DFT results

Our DFT code (PBE-D3) predicts that B(C(F)(F)C(F)(F)F)Cl2 at a process temperature of 100 °C has a transition-state (TS) energy for the reaction on oxide of 0.00 eV, an energy of reaction on the oxide of -0.58 eV and a log₁₀ S (selectivity for oxide) of -3.96.
Our DFT code (PBE-D3) predicts that B(CH3)(CF3)Cl (T = 200 °C) has a transition-state (TS) energy for the reaction on oxide of -0.03 eV, an energy of reaction on the oxide of -0.50 eV and a log₁₀ S (selectivity for oxide) of -2.39.
B3LYP-D3(BJ) gives B(C(F)F)Cl2 at a process temperature of 150 °C a transition-state (TS) energy for the reaction on oxide of 0.12 eV and an energy of reaction on the oxide of -0.73 eV.
B3LYP-D3(BJ) gives GeHMe2(N1CCCC1), 210 °C a transition-state (TS) energy for the reaction on oxide of -0.07 eV and an energy of reaction on the oxide of -0.49 eV.
B3LYP-D3(BJ) predicts that SiHMe2(OiPr), 250 °C has a transition-state (TS) energy for the reaction on oxide of 0.81 eV and an energy of reaction on the oxide of -0.26 eV.
B3LYP-D3(BJ) gives (azetidin-1-yl)(isopropylamino)(methyl)silane at 230 °C a transition-state (TS) energy for the reaction on oxide of 0.01 eV and an energy of reaction on the oxide of -0.77 eV.
B3LYP-D3(BJ) predicts that methyl hydrogen dichlorosilane (MeHSiCl2) at 300 °C has a transition-state (TS) energy for the reaction on oxide of 0.50 eV and an energy of reaction on the oxide of -0.41 eV.
B3LYP-D3(BJ) predicts that GeMe2(SMe)(OMe), 200 °C has a transition-state (TS) energy for the reaction on oxide of 0.45 eV and an energy of reaction on the oxide of -0.25 eV.
PySCF (B3LYP, small basis) gives [(CH3)3C]2Si(CH3)OCH3 at a process temperature of 400 °C a transition-state (TS) energy for the reaction on oxide of 1.40 eV, an energy of reaction on the oxide of -0.26 eV, a log₁₀ S (selectivity for oxide) of 4.93, a log10 of the exposure required to coat the hole, in Pa·s of 14.4 and a log₁₀(fraction of the slower surface coated) of -4.45.
Our DFT code (PBE-D3) predicts that SiH3(NCC(F)(F)F), 200 °C has a transition-state (TS) energy for the reaction on oxide of 0.52 eV, an energy of reaction on the oxide of -0.56 eV, a log₁₀ S (selectivity for oxide) of 3.14 and a log₁₀(fraction of the slower surface coated) of -2.65.
B3LYP-D3(BJ) predicts that (Me2N)3SiMe at a process temperature of 150 °C has a transition-state (TS) energy for the reaction on oxide of 0.36 eV and an energy of reaction on the oxide of -0.87 eV.
B3LYP-D3(BJ) predicts that GeMe3(NEt2), 100 °C has a transition-state (TS) energy for the reaction on oxide of 0.03 eV and an energy of reaction on the oxide of -0.70 eV.
PySCF (B3LYP, small basis) gives SiMe3(NHtBu), 150 °C a transition-state (TS) energy for the reaction on oxide of 0.67 eV, an energy of reaction on the oxide of -0.81 eV and a log₁₀ S (selectivity for oxide) of 11.9.
B3LYP-D3(BJ) gives SiMe(iPr)(NMe2)2, 240 °C a transition-state (TS) energy for the reaction on oxide of 0.32 eV and an energy of reaction on the oxide of -0.86 eV.
Our DFT code (PBE-D3) gives SiH2Cl(SMe), 300 °C a transition-state (TS) energy for the reaction on oxide of 0.53 eV, an energy of reaction on the oxide of -0.22 eV, a log₁₀ S (selectivity for oxide) of -4.35 and a log10 of the exposure required to coat the hole, in Pa·s of 2.91.
Our DFT code (PBE-D3) predicts that SiH2(NEt2)2, 100 °C has a transition-state (TS) energy for the reaction on oxide of -0.03 eV, an energy of reaction on the oxide of -0.70 eV, a log₁₀ S (selectivity for oxide) of 7.52 and a log10 of the exposure required to coat the hole, in Pa·s of 3.39.
Our DFT code (PBE-D3) predicts that Si(SCC(F)(F)F)4, 300 °C has a transition-state (TS) energy for the reaction on oxide of 0.64 eV, an energy of reaction on the oxide of -0.57 eV and a log₁₀(fraction of the slower surface coated) of -2.91.
PySCF (B3LYP, small basis) predicts that BCl3 (temp. 100°C) has a transition-state (TS) energy for the reaction on oxide of 0.41 eV, an energy of reaction on the oxide of -0.56 eV and a log₁₀ S (selectivity for oxide) of -3.69.
B3LYP-D3(BJ) predicts that SiMe3(NMe2), 200 °C has a transition-state (TS) energy for the reaction on oxide of 0.30 eV and an energy of reaction on the oxide of -0.83 eV.
PySCF (B3LYP, small basis) predicts that GeHMeCl2, 200 °C has a transition-state (TS) energy for the reaction on oxide of 0.61 eV, an energy of reaction on the oxide of 0.27 eV, a log₁₀ S (selectivity for oxide) of -4.79 and a log10 of the exposure required to coat the hole, in Pa·s of 3.84.
Our DFT code (PBE-D3) gives B(CF3)Cl2, 200 °C a transition-state (TS) energy for the reaction on oxide of -0.03 eV, an energy of reaction on the oxide of -0.62 eV and a log₁₀ S (selectivity for oxide) of -2.97.
Our DFT code (PBE-D3) predicts that the HMe2GeNMe2 precursor at a temperature of 100 °C has a transition-state (TS) energy for the reaction on oxide of -0.11 eV, an energy of reaction on the oxide of -0.48 eV and a log₁₀ S (selectivity for oxide) of 10.8.
B3LYP-D3(BJ) predicts that GeH3(OMe), 200 °C has a transition-state (TS) energy for the reaction on oxide of 0.67 eV and an energy of reaction on the oxide of -0.19 eV.
PySCF (B3LYP, small basis) predicts that GeHMe2(N1CCC1), 110 °C has a transition-state (TS) energy for the reaction on oxide of 0.23 eV, an energy of reaction on the oxide of -0.42 eV, a log₁₀ S (selectivity for oxide) of 12.7 and a log10 of the exposure required to coat the hole, in Pa·s of 6.08.
B3LYP-D3(BJ) predicts that GeH2Me(OMe), 250 °C has a transition-state (TS) energy for the reaction on oxide of 0.62 eV and an energy of reaction on the oxide of -0.23 eV.